First-principles data

We ran HSE06 (partly with r²SCAN force constants) + T-matrix and Boltzmann transport on F on N's site in BN [F-43m] (charge +2, no free-carrier scattering, 1e20 defects/cm³, 300 K, relaxation-time approximation) (remark: the same calculation in r2SCAN missed its lab check on dopants that give free carriers; the defect's scattering is probably a little low) and found that its phonon frequency f_50 at 50% of the accumulated κ$_{ph}$ is 9.6 THz and its phonon mean free path (MFP) at which cumulative κ reaches 50% of the total is 210 nm.
When the reaction CoCp(CO)2 → CoCp(CO)2* (between the inhibitors; CoCp(CO)2 = dicarbonyl(cyclopentadienyl)cobalt) at a full inhibitor layer of (dimethylamino)trimethylsilane (bound by SiMe3(NMe2) → SiC5H14N* + ½ H2; 1.9 per nm²) on pristine Ru(0001) (1.57 nm² cell) is calculated with optB88-vdW//r²SCAN+rVV10 (remark: not checked against measurements; its electronic state is in doubt; other bonds change too; the inhibitors move aside, over an unknown barrier), the adsorbed-product state energy with respect to the isolated reactants is -2.36 eV.